## amorphous In-Ga-Zn-O (In:Ga:Zn = 2:1:1), Ga atom (bonded to 4 O; 3.74 Å from the defect) at interstitial H (charge -1; as H on metal; nearest metals Zn at 1.6 Å, In at 1.8 Å, In at 3.2 Å, In at 3.4 Å and Ga at 3.5 Å)
HSE06 on r2SCAN geometries results
remark: such values missed their lab check; a learned potential made the glass; usually not the lowest form at this charge; includes a lasting rearrangement of the glass
⁷¹Ga quadrupole coupling C_Q (eQV_zz/h): -16.3 MHz

## InGaZnO$_{4}$ (amorphous, low density, 5.53 g/cm³), Ga atom (bonded to 4 O at 1.82 to 1.88 Å) (the higher in coupling of 2 such), pristine structure from quench run 1
LAK on r2SCAN geometries results
remark: such values missed their lab check; a learned potential made the glass
⁷¹Ga quadrupole coupling C_Q (eQV_zz/h): 16.8 MHz

## amorphous In-Ga mixed oxide with a molar In-to-Ga ratio of 1:1, Ga atom (bonded to 6 O at 1.86 to 2.15 Å), pristine structure from quench run 3
r2SCAN with semicore states results
remark: such values missed their lab check; a learned potential made the glass
⁷¹Ga quadrupole coupling C_Q (eQV_zz/h): -24.7 MHz

## amorphous In-Ga mixed oxide with a molar In-to-Ga ratio of 1:5, Ga atom (bonded to 4 O at 1.82 to 1.87 Å) (the lower in coupling of 2 such), pristine structure from quench run 1
r2SCAN with semicore states results
remark: such values missed their lab check; a learned potential made the glass
⁷¹Ga quadrupole coupling C_Q (eQV_zz/h): -15.1 MHz

## a-Ga$_{2}$O$_{3}$, Ga atom (bonded to 5 O at 1.89 to 2.04 Å) (the higher in coupling of 2 such), pristine structure from quench run 3
HSE06 on r2SCAN geometries results
remark: such values missed their lab check; a learned potential made the glass
⁷¹Ga quadrupole coupling C_Q (eQV_zz/h): 22.8 MHz

## amorphous In-Ga-Zn-O (In:Ga:Zn = 2:2:1), Ga atom (bonded to 4 O; 3.90 Å from the defect) at interstitial H (charge -1; as H on metal; nearest metals Ga at 1.7 Å, Zn at 1.8 Å, Zn at 2.7 Å, Ga at 3.0 Å and Ga at 3.1 Å)
HSE06 on r2SCAN geometries results
remark: such values missed their lab check; a learned potential made the glass; usually not the lowest form at this charge
⁷¹Ga quadrupole coupling C_Q (eQV_zz/h): 31.4 MHz

## amorphous In-Ga-Zn-O (In:Ga:Zn = 1:1:2), Ga atom (bonded to 4 O; 3.53 Å from the defect) at an O vacancy holding one H (charge +1; as H on metal; the missing O was bonded to 1 In, 1 Ga and 2 Zn; nearest metals In at 2.0 Å, Zn at 2.3 Å, Zn at 2.4 Å, Ga at 2.7 Å and Zn at 3.5 Å)
r²SCAN results
remark: such values missed their lab check; a learned potential made the glass; includes a lasting rearrangement of the glass
⁷¹Ga quadrupole coupling C_Q (eQV_zz/h): 26.2 MHz
quadrupolar asymmetry parameter η$_{Q}$: 0.29

## amorphous In-Ga-Zn oxide (In:Ga:Zn = 1:2:1), Ga atom (bonded to 5 O at 1.86 to 2.06 Å), defect-free, quenched sample 1
r2SCAN with semicore states results
remark: such values missed their lab check; a learned potential made the glass
⁷¹Ga quadrupole coupling C_Q (eQV_zz/h): -12.3 MHz

## amorphous In-Ga-Zn-O (In:Ga:Zn = 3:1:2), Ga atom (bonded to 4 O; to 5 O without the defect; 2.21 Å from the defect) at an O vacancy (charge 0; the missing O was bonded to 1 In, 2 Ga and 1 Zn; nearest metals In at 1.7 Å, Ga at 2.0 Å, Zn at 2.1 Å, Ga at 2.2 Å and In at 3.7 Å)
r²SCAN results
remark: such values missed their lab check; a learned potential made the glass; it may ionize in a larger cell; the sign means little, as η is near 1
⁷¹Ga quadrupole coupling C_Q (eQV_zz/h): -19.1 MHz
quadrupolar asymmetry parameter η$_{Q}$: 0.94

## amorphous Ga-Zn mixed oxide with a molar Ga-to-Zn ratio of 1:2, Ga atom (bonded to 4 O; 2.75 Å from the defect) at an O vacancy holding one H (charge -1; as H on metal; the missing O was bonded to 4 Zn; nearest metals Zn at 1.6 Å, Zn at 1.8 Å, Zn at 1.9 Å, Zn at 2.1 Å and Zn at 2.9 Å)
r²SCAN results
remark: such values missed their lab check; a learned potential made the glass; it may ionize in a larger cell; metals trap two of the electrons, and in HSE06 such forms are almost never as stable as charge +1
⁷¹Ga quadrupole coupling C_Q (eQV_zz/h): 11.0 MHz
quadrupolar asymmetry parameter η$_{Q}$: 0.36

## amorphous In-Ga-Zn oxide (In:Ga:Zn = 1:3:2), Ga atom (bonded to 4 O; 2.98 Å from the defect) at an O vacancy holding two H (charge +2; as one H on metal and a hydroxyl; the missing O was bonded to 2 Ga and 1 Zn; nearest metals Ga at 1.9 Å, Ga at 2.0 Å, Zn at 2.9 Å, Ga at 3.3 Å and Ga at 3.3 Å)
HSE06 on r2SCAN geometries results
remark: such values missed their lab check; a learned potential made the glass
⁷¹Ga quadrupole coupling C_Q (eQV_zz/h): -14.3 MHz

## amorphous Ga-Zn mixed oxide with a molar Ga-to-Zn ratio of 5:1, Ga atom (bonded to 4 O; 2.98 Å from the defect) at interstitial H (charge -1; as H on metal; nearest metals Ga at 1.5 Å, Ga at 1.8 Å, Ga at 3.0 Å, Ga at 3.1 Å and Ga at 3.2 Å)
HSE06 on r2SCAN geometries results
remark: such values missed their lab check; a learned potential made the glass; usually not the lowest form at this charge
⁷¹Ga quadrupole coupling C_Q (eQV_zz/h): 16.0 MHz

## amorphous In-Ga-Zn-O (In:Ga:Zn = 4:2:3), Ga atom (bonded to 5 O at 1.86 to 2.07 Å), pristine structure from quench run 2
LAK on r2SCAN geometries results
remark: such values missed their lab check; a learned potential made the glass
⁷¹Ga quadrupole coupling C_Q (eQV_zz/h): -10.9 MHz

## amorphous In-Ga mixed oxide with a molar In-to-Ga ratio of 1:2, Ga atom (bonded to 4 O at 1.79 to 1.91 Å), pristine structure from quench run 2
r²SCAN results
remark: such values missed their lab check; a learned potential made the glass; the sign means little, as η is near 1
⁷¹Ga quadrupole coupling C_Q (eQV_zz/h): -18.4 MHz
quadrupolar asymmetry parameter η$_{Q}$: 0.97

## amorphous Ga-Zn oxide (Ga:Zn = 2:1), Ga atom (bonded to 4 O; to 5 O without the defect; 2.23 Å from the defect) at an O vacancy (charge +2; the missing O was bonded to 3 Ga; nearest metals Ga at 2.0 Å, Ga at 2.2 Å, Ga at 2.4 Å, Zn at 3.1 Å and Ga at 3.1 Å)
r²SCAN results
remark: such values missed their lab check; a learned potential made the glass
⁷¹Ga quadrupole coupling C_Q (eQV_zz/h): -13.7 MHz
quadrupolar asymmetry parameter η$_{Q}$: 0.09

## amorphous In-Ga-Zn-O (In:Ga:Zn = 1:3:6), Ga atom (bonded to 4 O at 1.82 to 1.91 Å), pristine structure from quench run 3
HSE06 on r2SCAN geometries results
remark: such values missed their lab check; a learned potential made the glass
⁷¹Ga quadrupole coupling C_Q (eQV_zz/h): 15.0 MHz

## amorphous In-Ga mixed oxide with a molar In-to-Ga ratio of 2:1, Ga atom (bonded to 5 O; 3.13 Å from the defect) at an O vacancy holding two H (charge 0; as two H on metals; the missing O was bonded to 3 In and 1 Ga; nearest metals Ga at 1.9 Å, In at 2.2 Å, In at 2.3 Å, In at 2.5 Å and In at 3.4 Å)
HSE06 on r2SCAN geometries results
remark: such values missed their lab check; a learned potential made the glass; the sign means little, as η is near 1
⁷¹Ga quadrupole coupling C_Q (eQV_zz/h): 12.7 MHz

## amorphous In-Ga-Zn oxide (In:Ga:Zn = 1:4:1), Ga atom (neighbours O at 1.86, 1.86 and 1.88 Å; H at 1.60 Å; nearest metal Ga at 3.02 Å; 1.6 Å from the defect) at an O vacancy holding two H (charge 0; as two H on metals; the missing O was bonded to 3 Ga; nearest metals Ga at 1.8 Å, Ga at 2.0 Å, Ga at 2.4 Å, Ga at 2.8 Å and Zn at 3.2 Å)
r²SCAN results
remark: such values missed their lab check; a learned potential made the glass
⁷¹Ga quadrupole coupling C_Q (eQV_zz/h): 18.2 MHz
quadrupolar asymmetry parameter η$_{Q}$: 0.77

## amorphous In-Ga-Zn-O (In:Ga:Zn = 5:1:6), Ga atom (bonded to 4 O; 3.94 Å from the defect) at an O vacancy holding one H (charge -1; as H on metal; the missing O was bonded to 2 In and 2 Zn; nearest metals Zn at 2.0 Å, Zn at 2.1 Å, In at 2.1 Å, In at 2.3 Å and In at 3.7 Å)
r²SCAN results
remark: such values missed their lab check; a learned potential made the glass; metals trap two of the electrons, and in HSE06 such forms are almost never as stable as charge +1; includes a lasting rearrangement of the glass
⁷¹Ga quadrupole coupling C_Q (eQV_zz/h): 13.2 MHz
quadrupolar asymmetry parameter η$_{Q}$: 0.43

## amorphous Ga-Zn oxide (Ga:Zn = 1:1), Ga atom (neighbours O at 1.83, 1.86 and 1.89 Å; H at 1.58 Å; nearest metal Zn at 2.98 Å; 1.58 Å from the defect) at an O vacancy holding one H (charge -1; as H on metal; the missing O was bonded to 2 Ga and 1 Zn; nearest metals Ga at 1.9 Å, Zn at 1.9 Å, Ga at 2.4 Å, Zn at 3.2 Å and Ga at 3.3 Å)
HSE06 on r2SCAN geometries results
remark: such values missed their lab check; a learned potential made the glass; metals trap two of the electrons, and in HSE06 such forms are almost never as stable as charge +1
⁷¹Ga quadrupole coupling C_Q (eQV_zz/h): -20.3 MHz
quadrupolar asymmetry parameter η$_{Q}$: 0.45

## amorphous In-Ga-Zn-O (In:Ga:Zn = 2:1:3), Ga atom (bonded to 5 O at 1.88 to 2.07 Å), pristine structure from quench run 2
LAK on r2SCAN geometries results
remark: such values missed their lab check; a learned potential made the glass
⁷¹Ga quadrupole coupling C_Q (eQV_zz/h): 7.3 MHz

## amorphous In-Ga-Zn oxide (In:Ga:Zn = 10:1:1), Ga atom (bonded to 4 O; 2.62 Å from the defect) at interstitial H (charge +1; as a hydroxyl; nearest metals Zn at 2.4 Å, In at 2.6 Å, Ga at 2.6 Å, In at 2.7 Å and In at 2.8 Å)
LAK on r2SCAN geometries results
remark: such values missed their lab check; a learned potential made the glass
⁷¹Ga quadrupole coupling C_Q (eQV_zz/h): 11.8 MHz

## amorphous In-Ga-Zn-O (In:Ga:Zn = 2:1:2), Ga atom (bonded to 4 O; 3.80 Å from the defect) at interstitial H (charge -1; as H on metal; nearest metals Zn at 1.6 Å, Zn at 1.7 Å, Ga at 2.8 Å, Zn at 3.3 Å and Ga at 3.3 Å)
HSE06 on r2SCAN geometries results
remark: such values missed their lab check; a learned potential made the glass; usually not the lowest form at this charge
⁷¹Ga quadrupole coupling C_Q (eQV_zz/h): -23.6 MHz